DFT results

## rhombohedral In3Te4 (R-3m, #166), +1.5% uniaxial strain along [1-100]
BEEF-vdW results
calculated E_gap: 0.00 eV